DFT results

## tetragonal Na2CdTiO4 (space group I-4, #82), (100) surface plane, 5.1-Å-thick slab
r2SCAN meta-GGA results
ionization potential (IP): 5.25 eV